Simulation summary

Cu substituting for Ni at the Σ3 (112)[1-10] symmetric tilt grain boundary in CsCl-type NiAl, one solute atom per 0.80 nm² by DFT-PBEsol (remark: not checked against measurements) => min E_seg vs. substitutional solute in bulk NiAl (E_seg < 0: segregation favored) -0.14 eV